Calculated properties

Compound  System  Theory  Remark  Core-level C 1s binding-energy shift (relative to C bonded to 2 H, N and C in gaseous SiH2(NEt2)2) [eV]  Initial-state part of the C 1s shift (relative to C bonded to 2 H, N and C in gaseous SiH2(NEt2)2) [eV]  Final-state (screening) part of the C 1s shift (relative to C bonded to 2 H, N and C in gaseous SiH2(NEt2)2) [eV]
dehydrated amorphous SiO2 with strained, exposed Si sites and 1.4 free OH/nm²  C atom (in C4H10N; bonded to 2 H, N and C; one of 2 alike) of reacted SiH2(NEt2)2 (split into C4H12NSi (on O) and C4H10N (on Si)), coverage 0.69 per nm²  r2SCAN ΔSCF on r2SCAN+rVV10 geometries  not checked against measurements; one small patch, and a learned potential made the glass; the surface is metastable, as it has a lower form; other products may be lower  0.02  0.66  -0.64